First-principles data

| formula | space group | case | method | result |
|---|---|---|---|---|
| CoGe4Pt7 | No. 6 | +3% isotropic strain within the (001) plane | r²SCAN | density of states N(E) averaged over approximately E_F ± 0.4 eV 0.366 states/eV per atom |
| As3Lu3P2SbSc3 | No. 8 | - | OFR2 | density of states N(E) averaged over approximately E_F ± 0.4 eV 0.133 states/eV per atom |
| MoSe8Ta2W | No. 187 | uniaxial strain ∥ [11-20]: +1.6%, transverse dimensions constant | rev-vdW-DF2 | density of states N(E) averaged over approximately E_F ± 0.4 eV 0.383 states/eV per atom; strain energy per atom 2.594 meV atom⁻¹; uniaxial stress σ (positive in tension) 2.524 GPa |
| HfO4Ta | No. 113 | - | r²SCAN | density of states N(E) averaged over approximately E_F ± 0.4 eV 0.501 states/eV per atom |